DFT results

formula  symmetry  system  theory  remark  result
C  Fd3̄m  Sn-vacancy pair (Sn_C–V_C), charge -1, spin 1/2, about C2h symmetry, nucleus: C with 4 C at 1.52 to 1.55 Å, 2.4 Å from the atom with the most spin, mean of 4 alike  DD-PBE0 on HSE06 geometries  -  isotropic ¹³C hyperfine coupling constant 8.75 MHz; anisotropic ¹³C HFC A_aniso (A∥ = A_iso + 2A_aniso) 1.77 MHz; Voronoi spin population of the atom 0.012 electrons
4H-SiC  P63mc  S on C's site next to a vacancy of Si, 4H polytype, charge -1, spin 1/2, on the hexagonal site of C and the quasi-cubic site of Si, about C1 symmetry, nucleus: C with 3 Si at 1.84 to 1.85 Å, with the most spin  r²SCAN on HSE06 geometries  in a test radical the isotropic part was over 25% off the all-electron value  isotropic ¹³C hyperfine coupling constant 153 MHz; anisotropic ¹³C HFC A_aniso (A∥ = A_iso + 2A_aniso) 62.3 MHz